Calculations on the (110) surface of Rh2HfAl in Fm-3m with DFT (r2SCAN) yield a r²SCAN adsorption energy E$_{ads}$ of molecularly adsorbed CH$_4$ of -0.27 eV.